V2Nb4Si5 (space group Ibam, No. 72), r2SCAN structure, axes c < a < b by HSE06 + Boltzmann transport with a constant relaxation time (remark: the same calculation in r2SCAN missed its lab check on Hall coefficients for a constant mean free path; a component's sign depends on the scattering that is assumed) -> ordinary weak-field Hall coefficient at 295 K (negative if electron-like) (field along a) -2.61 ×10⁻¹⁰ m³/C, ordinary weak-field Hall coefficient at 295 K (negative if electron-like) (field along b) -3.69 ×10⁻¹⁰ m³/C, ordinary weak-field Hall coefficient at 295 K (negative if electron-like) (field along c) 1.44 ×10⁻¹⁰ m³/C, ordinary weak-field Hall coefficient at 295 K (negative if electron-like) (averaged over directions) -1.62 ×10⁻¹⁰ m³/C
Bi2Pd3S2 (space group I2_13, No. 199), r2SCAN structure by r²SCAN + Boltzmann transport with a constant relaxation time (remark: this method missed its lab check on Hall coefficients for a constant mean free path) -> ordinary weak-field Hall coefficient at 295 K (negative if electron-like) 9.59 ×10⁻¹⁰ m³/C
Tl5La3 (space group Cmcm, No. 63), r2SCAN structure, axes b < a < c by r²SCAN + Boltzmann transport with a constant mean free path (remark: this method missed its lab check; the bands' parts of the mean Hall coefficient nearly cancel, so unequal scattering could change even its sign) -> ordinary weak-field Hall coefficient at 295 K (negative if electron-like) (field along a) -6.21 ×10⁻¹⁰ m³/C, ordinary weak-field Hall coefficient at 295 K (negative if electron-like) (field along b) -2.87 ×10⁻¹⁰ m³/C, ordinary weak-field Hall coefficient at 295 K (negative if electron-like) (field along c) -0.406 ×10⁻¹⁰ m³/C, ordinary weak-field Hall coefficient at 295 K (negative if electron-like) (averaged over directions) -3.16 ×10⁻¹⁰ m³/C
michenerite (PdBiTe), r2SCAN structure by r²SCAN + Boltzmann transport with a constant relaxation time (remark: this method missed its lab check on Hall coefficients for a constant mean free path; without dispersion, so weakly bound layers or chains may lie too far apart; the mean Hall coefficient's sign depends on the scattering that is assumed) -> ordinary weak-field Hall coefficient at 295 K (negative if electron-like) -1.99 ×10⁻¹⁰ m³/C
α-AuSe (space group C2/m), r2SCAN structure, axes b < c < a by PBEsol + Boltzmann transport with a constant relaxation time (remark: the same calculation in r2SCAN missed its lab check on Hall coefficients for a constant mean free path; without dispersion, so weakly bound layers or chains may lie too far apart; a component's sign depends on the scattering that is assumed; so anisotropic that a polycrystal's value can lie far from the mean; numerically unsure, as it hardly conducts in one direction) -> ordinary weak-field Hall coefficient at 295 K (negative if electron-like) (averaged over directions) -37.2 ×10⁻¹⁰ m³/C
Al2Ti (space group I4_1/amd, No. 141), r2SCAN structure by PBEsol + Boltzmann transport with a constant mean free path (remark: the same calculation in r2SCAN missed its lab check; so anisotropic that a polycrystal's value can lie far from the mean) -> ordinary weak-field Hall coefficient at 295 K (negative if electron-like) (field along a) -1.30 ×10⁻¹⁰ m³/C, ordinary weak-field Hall coefficient at 295 K (negative if electron-like) (field along c) -3.52 ×10⁻¹⁰ m³/C, ordinary weak-field Hall coefficient at 295 K (negative if electron-like) (averaged over directions) -2.04 ×10⁻¹⁰ m³/C
Pt2Ca2Ge (space group C2/c, No. 15), r2SCAN structure, axes b < c < a by PBEsol + Boltzmann transport with a constant relaxation time (remark: the same calculation in r2SCAN missed its lab check on Hall coefficients for a constant mean free path; the mean Hall coefficient's sign depends on the scattering that is assumed; so anisotropic that a polycrystal's value can lie far from the mean) -> ordinary weak-field Hall coefficient at 295 K (negative if electron-like) (averaged over directions) 0.128 ×10⁻¹⁰ m³/C
TaH2 (space group Fm-3m, No. 225), r2SCAN structure by LAK + Boltzmann transport with a constant relaxation time (remark: the same calculation in r2SCAN missed its lab check on Hall coefficients for a constant mean free path) -> ordinary weak-field Hall coefficient at 295 K (negative if electron-like) -1.66 ×10⁻¹⁰ m³/C
PdBa (space group Cmcm, No. 63), r2SCAN structure, axes a < c < b by r²SCAN + SOC + Boltzmann transport with a constant relaxation time (remark: the same calculation in r2SCAN missed its lab check on Hall coefficients for a constant mean free path; the mean Hall coefficient's sign depends on the scattering that is assumed; so anisotropic that a polycrystal's value can lie far from the mean) -> ordinary weak-field Hall coefficient at 295 K (negative if electron-like) (field along a) 12.9 ×10⁻¹⁰ m³/C, ordinary weak-field Hall coefficient at 295 K (negative if electron-like) (field along b) 35.4 ×10⁻¹⁰ m³/C, ordinary weak-field Hall coefficient at 295 K (negative if electron-like) (field along c) -99.0 ×10⁻¹⁰ m³/C, ordinary weak-field Hall coefficient at 295 K (negative if electron-like) (averaged over directions) -16.9 ×10⁻¹⁰ m³/C
Al3Pt5 (space group Pbam, No. 55), r2SCAN structure, axes c < a < b by HSE06 + Boltzmann transport with a constant relaxation time (remark: the same calculation in r2SCAN missed its lab check on Hall coefficients for a constant mean free path) -> ordinary weak-field Hall coefficient at 295 K (negative if electron-like) (field along a) -6.86 ×10⁻¹⁰ m³/C, ordinary weak-field Hall coefficient at 295 K (negative if electron-like) (field along b) -2.18 ×10⁻¹⁰ m³/C, ordinary weak-field Hall coefficient at 295 K (negative if electron-like) (field along c) -2.45 ×10⁻¹⁰ m³/C, ordinary weak-field Hall coefficient at 295 K (negative if electron-like) (averaged over directions) -3.83 ×10⁻¹⁰ m³/C
PdSc (space group Pm-3m, No. 221), r2SCAN structure by HSE06 + Boltzmann transport with a constant mean free path (remark: the same calculation in r2SCAN missed its lab check) -> ordinary weak-field Hall coefficient at 295 K (negative if electron-like) -0.403 ×10⁻¹⁰ m³/C
Zr2Ga (space group I4/mcm) by r²SCAN + Boltzmann transport with electron-phonon scattering (remark: this method missed its lab check on Hall coefficients for a constant mean free path) -> ordinary weak-field Hall coefficient at 295 K (negative if electron-like) (field along a) 0.610 ×10⁻¹⁰ m³/C, ordinary weak-field Hall coefficient at 295 K (negative if electron-like) (field along c) 3.20 ×10⁻¹⁰ m³/C, ordinary weak-field Hall coefficient at 295 K (negative if electron-like) (averaged over directions) 1.47 ×10⁻¹⁰ m³/C, phonon-limited Hall mobility at 295 K (from the means over directions) 4.0 cm²/(V s)